Calculated properties

Task: estimate the DSH result for Cu2ZnSiS4 (Pmn21) (at 10 GPa).
Answer: calculated Eg 3.56 eV
Measurements on Cu2ZnSiS4 (wurtz-stannite, Pmn21) at ambient pressure find a band gap of 2.99 eV (indirect, E perpendicular to c, extrapolated to 0 K).

Q: What does MN12-SX give for Al6PAs4Sb (Pmm2) (on the lattice of Ga6PAs4Sb)?
A: The calculated minimum vertical band gap is 1.713 eV.

Q: What does r2SCAN meta-GGA give for mercury(II) molybdate (C2/c, monoclinic) (uniaxially strained by +0.8% along [100]) (remark: without LO-TO splitting)?
A: The highest-frequency Γ mode without LO–TO splitting is 929 1/cm.

Q: What does HISS give for Ra2ZnSeO6 (Fm-3m, cubic)?
A: The lowest optical phonon frequency at Γ (imaginary shown as negative) is 65.67 1/cm.

Q: What does r2SCAN meta-GGA give for PtRuAl2 (Fm-3m, cubic) (in the PtNiAl2 lattice)?
A: The average nearest-neighbor distance ⟨dNN⟩ is 2.575 Å and the mean distance d_avg of the 8 nearest atoms from the Ru site is 2.575 Å.

Task: estimate the DFT (PBEsol) result for Na2FeBr4 (Cmmm, orthorhombic).
Answer: cell volume per atom 27.7 Å³ per atom

Q: What does r2SCAN meta-GGA give for ZnGeN2 (I-42d)?
A: The lattice parameter a is 4.552 Å, the lattice constant c is 8.743 Å, the ρ is 6.088 g cm⁻³ and the average nearest-neighbor distance ⟨dNN⟩ is 1.906 Å.

Q: What does HSE06 hybrid DFT give for Au2InBi2Sb (P-4m2)?
A: The electronic density of states near the Fermi level (within about 0.4 eV) is 0.385 states/eV per atom.

Q: What does HSE06 hybrid DFT give for SrNaN (I4mm, tetragonal)?
A: The ρ is 3.957 g cm⁻³, the average nearest-neighbor distance ⟨dNN⟩ is 2.396 Å, the lattice parameter a is 3.733 Å, the lattice constant c is 7.504 Å and the mean first-shell distance at the Na site is 2.361 Å.

Task: estimate the PBEsol+DMFT result for La2PdZnAs2O2 (P-4m2, tetragonal) ((110) plane strained biaxially by +2.4%).
Answer: maximum dynamically screened moment of a d shell in the paramagnetic state 0.059 μ_B, largest instantaneous d-shell moment m_inst 0.767 μ_B and quasiparticle mass enhancement 1.025

Q: What does PBE0 give for InGaAl2N4 (C2/m) (at 12 GPa)?
A: The lowest optical phonon frequency at Γ (imaginary shown as negative) is 164.5 1/cm.

Task: estimate the HSE06 hybrid DFT result for Mo3AlGa2Sb3 (Fmm2, orthorhombic) ((100) plane strained biaxially by -1.6%).
Answer: electronic density of states near the Fermi level (within about 0.2 eV) 0.053 states/eV per atom, strain energy per atom 11.30 meV per atom and average of the two in-plane principal stresses (tension taken as positive) -6.948 GPa

Q: What does DFT-LDA give for Mo2AlC MAX phase?
A: The electronic density of states near the Fermi level (within about 0.2 eV) is 0.479 states/eV per atom.

Q: What does HSE06 hybrid DFT give for Nb2PtAl3 (Cmmm, orthorhombic)?
A: The calculated Eg is 0.00 eV.

Q: What does DD-r²SCANH give for KTaAs2 (I-42d, tetragonal) (biaxially strained by +1.6% in the (001) plane, cell otherwise fixed)?
A: The calculated minimum vertical band gap is 1.141 eV.

Q: What does DFT (PBEsol) give for Al5PAs4 (I-4m2, tetragonal)?
A: The harmonic average of the effective mass of holes over crystal directions is 0.255 mₑ, the G_VRH is 40.76 GPa, the VRH Young's modulus is 103.5 GPa, the elastic constant C11 is 137.8 GPa and the elastic constant C12 is 31.21 GPa.

Q: What does DFT (PBEsol) give for Cu2STe (I-42d) (remark: without LO-TO splitting)?
A: The highest-frequency Γ mode without LO–TO splitting is 334 1/cm.

Task: estimate the HSE06 hybrid DFT result for Ga2Sb (P63/mmc, hexagonal) (uniaxially strained by +2.4% along [0001], zero transverse strain) (remark: without LO-TO splitting).
Answer: highest-frequency Γ mode without LO–TO splitting 131 1/cm

Q: What does HSE06 hybrid DFT give for Sc2HfNbGe2 (P-4m2, tetragonal)?
A: The electronic density of states near the Fermi level (within about 0.2 eV) is 0.498 states/eV per atom, the G_VRH is 61.58 GPa, the VRH Young's modulus is 156.3 GPa, the elastic constant C11 is 159.1 GPa, the elastic constant C12 is 107.9 GPa and the elastic constant C13 is 62.14 GPa.

Task: estimate the DFT (PBEsol) result for Sr4Mn4Sn3Ge (I4mm, tetragonal) (remark: not the ground state).
Answer: electronic density of states near the Fermi level (within about 0.4 eV) 0.832 states/eV per atom, spin polarization P close to the Fermi level -21.05 % and maximum spin magnetic moment on a single atom 3.467 μ_B

Q: What does PET-MAD-S 1.6 (machine-learned potential) give for YHfZr2N (P4/mmm, tetragonal) (remark: without LO-TO splitting)?
A: The highest-frequency Γ mode without LO–TO splitting is 469 1/cm.

Task: estimate the r²SCAN+rVV10 result for BaNi2Ti2O7 (I4/mmm) (remark: not the ground state).
Answer: cell volume per atom 11.0 Å³ per atom

Q: What does DFT-LDA give for CuZrP2 (P4/nmm, tetragonal)?
A: The heat of formation is -0.88 eV atom⁻¹.

Q: What does DFT (PBEsol) give for AgCd2GaS4 (I-42m, tetragonal)?
A: The harmonic average of the effective mass of holes over crystal directions is 0.382 mₑ, the G_VRH is 19.41 GPa, the VRH Young's modulus is 53.05 GPa, the elastic constant C11 is 82.78 GPa and the elastic constant C12 is 59.42 GPa.

Task: estimate the r²SCAN+D3(BJ) result for LuBrI2 (P21/m).
Answer: cell volume per atom 36.8 Å³ per atom

Q: What does DFT (PBEsol) give for YPdAuAg (I-4m2, tetragonal)?
A: The incompressibility is 123 GPa.

Task: estimate the PET-OMat-S (machine-learned potential) result for B3PSb2 (P3m1, trigonal).
Answer: cell volume per atom 16.1 Å³ per atom

Q: What does DFT (PBEsol) give for magnesium germanium nitride (I-42d, tetragonal)?
A: The lowest optical phonon frequency at Γ (imaginary shown as negative) is 248.8 1/cm, the mean electronic dielectric constant ε∞ is 5.135, the average lattice thermal conductivity at 300 K is 59.40 W/m·K, the lattice thermal conductivity perpendicular to the c axis at 300 K is 58.04 W/m·K, the phonon thermal conductivity along the c-axis at 300 K is 62.12 W/m·K and the mean κ_lat of the monoisotopic crystal at T = 300 K is 65.76 W/m·K.

Q: What does r2SCAN meta-GGA give for Sc2SrSnO6 (R3, rhombohedral)?
A: The electron effective mass m* is 0.55 mₑ.

Task: estimate the HSE06 hybrid DFT result for LiRhSe2 (P-3m1, trigonal).
Answer: calculated Eg 1.34 eV

Task: estimate the HSE12s result for NaGaSe2O8 (C2/m).
Answer: calculated Eg 5.55 eV

Task: estimate the r2SCAN meta-GGA result for Lu2NbBiO8 (C2).
Answer: calculated Eg 1.97 eV